1. TaRuAs (F-43m), As-site O: r²SCAN with HSE06 band edges (-2/-3) level relative to the valence band maximum 1.12 eV, (-2/-3) level's depth below the conduction band minimum 0.21 eV